Simulation summary

B2PAs (Pmc21), +1.2% biaxial strain in the (001) plane by PET-OMat-S (machine-learned potential) → frequency of the lowest Γ-point optical mode (negative values denote imaginary frequencies) 137.8 cm-1
YPtAuAg (#119) by hybrid DFT (HSE06) → frequency of the lowest Γ-point optical mode (negative values denote imaginary frequencies) 89.75 cm-1
SrCaPtCu (#216), on the lattice of SrCaPtAu by PET-MAD-S 1.6 (machine-learned potential) → frequency of the lowest Γ-point optical mode (negative values denote imaginary frequencies) 55.46 cm-1
Rh3Pd3Zn3InGa2 (#35), at 4 GPa by MACE-MPA-0 (machine-learned potential) → frequency of the lowest Γ-point optical mode (negative values denote imaginary frequencies) 59.48 cm-1
KLiTe (#187) by PET-MAD-S 1.6+D3(BJ) (machine-learned potential) → frequency of the lowest Γ-point optical mode (negative values denote imaginary frequencies) 102.4 cm-1, mean phonon thermal conductivity κph at a temperature of 300 K 3.215 W/m-K, lattice thermal conductivity perpendicular to the c axis at 300 K 4.040 W/m-K, c-axis phonon thermal conductivity κph at T = 300 K 1.566 W/m-K, orientation-averaged phonon thermal conductivity at 300 K for isotopically pure material 3.365 W/m-K
Mo3SnS7Te (#156), -0.5% uniaxial strain along [1-100] by rVV10 → frequency of the lowest Γ-point optical mode (negative values denote imaginary frequencies) 13.79 cm-1
BaTiPb2O6 (#99) by BLYP → frequency of the lowest Γ-point optical mode (negative values denote imaginary frequencies) -69.30 cm-1
HfTi2Fe3Al6 (#44) by DFT-PBEsol → frequency of the lowest Γ-point optical mode (negative values denote imaginary frequencies) 95.29 cm-1